LiCuBr2 [P-4m2], sheet, 4 layers
functional: PBE+D3(BJ)
cleaving energy: 0.3 J/m2

Co3Ir [Pmm2, No. 25]
functional: GGA-PBE
enthalpy of formation: 0.0 eV/atom

InGaAlAs3 [P3m1, No. 156]
functional: optB86b-vdW
calculated ε(lowest unoccupied) − ε(highest occupied): 0.000 eV

K4ZnP2(11-20) surface [R-3m, No. 166], 8.5 Å thin film
functional: GGA-PBE
E_surf: 0.3 J/m2

PtPdSi2 [P21/m], Fe substituting for Pd, under -3% of biaxial strain in the (010) plane (on the ordered crystal's own axes), 1 in 8
functional: GGA-PBEsol
cell parameter a: 5.376 Å
unit-cell parameter b: 3.644 Å
c-axis lattice parameter: 5.799 Å
average nearest-neighbor distance at the 10-coordinate dopant site: 2.542 Å
lattice volume change on a per-atom basis: -1.144 %

Nb2WRuN3(100) surface [Imm2, No. 44], 10.5 Å thin film
functional: GGA-PBEsol
calculated energy gap: 0.0 eV

ordered Ge1.5SnSi0.5N4 [C2, No. 5]
functional: GGA-PBEsol
me*: 0.19 m₀

MoReS4 [Cc, No. 9], nanosheet, number of layers: 2
functional: LDA
N(E) within ~0.2 eV of EF: 0.597 states/eV per atom

Pb2SSe [C2/m]
functional: LDA
remark: without LO-TO splitting
highest-frequency Γ mode without LO–TO splitting: 211 cm⁻¹

Hf2TiSe6 [C2/m, No. 12], nanosheet, number of layers: 2
functional: optB88-vdW
remark: doubtful: the gap is so narrow that the bands may be crossed or inverted
calculated energy gap: 0.1 eV

ordered Sn0.5Ge0.5O2(100) surface [Cmmm, No. 65], 9.7 Å thin film
functional: GGA-PBE
remark: doubtful: it includes the strain energy of another functional's geometry
E_surf: 1.1 J/m2

ordered NaZnAs0.5Sb0.5 [P4mm, No. 99], neutral antisite Sb on the As sublattice, 24-site supercell, all Δμ = 0 relative to the elemental phases
functional: PET-OMat-S (machine-learned potential)
ΔEf: 0.3 eV

Zr2TiSe6, neutral Zr vacancy in a sheet, 36-atom cell
functional: LDA
remark: doubtful: the moment doesn't fit the electron count, so bands are partly filled on this k-mesh
total spin moment per cell: 1.5 μ_B
maximum spin magnetic moment on a single atom: 0.251 μ_B

ordered Cd0.5Hg0.5Te0.875Se0.125 [P3m1, No. 156]
functional: Stillinger-Weber (force field)
elastic stiffness constant C44: 16.17 GPa
Γ-point frequency of the computational cell's topmost phonon branch: 222.6 cm⁻¹
enthalpy of mixing ΔH_mix from the P3m1 end members CdHgTe2 and CdHgSe2: -0.248 meV per atom

Ga4AlSb2As3 [Cm]
functional: MACE-MPA-0 (machine-learned potential)
Hill-averaged shear modulus GH: 28.46 GPa
modulus of elasticity (Hill average): 72.79 GPa
Γ-point frequency of the computational cell's topmost phonon branch: 322.8 cm⁻¹
enthalpy of mixing ΔH_mix from the Imm2 end members Ga4AlSb5 and Ga4AlAs5: 18.89 meV per atom
νH: 0.279
theoretical Vickers hardness (Hv, empirical model): 4.298 GPa

ordered MoSe0.5Te1.5 [Pmn2_1, No. 31], nanosheet, 1 layer thick
functional: HSE
remark: doubtful
ionization energy: 5.1 eV

GeSSe, nanosheet
functional: GGA-PBE
cell parameter a: 3.541 Å
distance between the outermost atomic planes: 2.906 Å

magnesium silicon phosphide (MgSiP2) [Pna2_1, No. 33], (010) slab, 4.0 Å thin film
functional: HSE
calculated minimum direct band gap: 2.430 eV
measured: bulk MgSiP2 (chalcopyrite, I-42d): band gap = 2.03 eV

MgSc7 [P-6m2, No. 187], neutral H interstitial, Sc-rich environment, 24 atoms per supercell
functional: SevenNet-l3i5 (machine-learned potential)
ΔEf: -1.3 eV

SnZnSe2 [R3m, No. 160]
functional: PET-OMat-S+D3(BJ) (machine-learned potential)
mean atomic volume: 27 Å³ per atom

ordered Cd0.5Hg0.5Te(11-20) surface [P3m1, No. 156], 4.6 Å thin film
functional: r²SCAN
EA: 3.4 eV

Al4Ga2Te3Se3, nanosheet
functional: HSEsol
remark: doubtful: it includes the strain energy of another functional's geometry
E_mix (reference: Al2TeSe and Ga2TeSe sheets of the same type): -8.612 meV per atom

ordered GaSe0.5S0.5 [P-3m1, No. 164], nanosheet, number of layers: 3
functional: PET-OMAD-S+D3(BJ) (machine-learned potential)
cleaving energy: 0.5 J/m2

ordered Bi2S0.5Se0.5Te2 [C2/m, No. 12]
functional: PET-OMAD-S+D3(BJ) (machine-learned potential)
lowest zone-centre optic mode frequency (negative when imaginary): 41.53 cm⁻¹

Ta2O5 [Cmmm], Cl substituting for O (site 3 of 3), 1 in 20
functional: MACE-MPA-0 (machine-learned potential)
substitution energy E_sub: 2.7 eV

HfTi2N3 [P-3m1, No. 164], substitutional W impurity at the Hf site, 1 of 4 replaced
functional: vdW-DF-cx
N(E) within ~0.4 eV of EF: 0.400 states/eV per atom

M'-type yttrium tantalate(010) surface, 10.8 Å thin film
functional: AM05
ionization energy: 7.4 eV

Ru2PAs [Pmc21]
functional: MACE-MPA-0 (machine-learned potential)
remark: without LO-TO splitting
highest-frequency Γ mode without LO–TO splitting: 419 cm⁻¹

W2GeSi3 [Amm2]
functional: GGA-PBE
mean atomic volume: 14 Å³ per atom

Re3Ni(0001) surface [P6_3/mmc, No. 194], 8.7 Å thin film
functional: GGA-PBE
E_surf: 2.8 J/m2

ordered KI0.5Cl0.5 [P4/mmm, No. 123]
functional: PET-OMat-S (machine-learned potential)
mean atomic volume: 40 Å³ per atom

ordered LaB2O4Br0.5Cl0.5 [P1, No. 1]
functional: AM05
enthalpy of formation: -2.7 eV/atom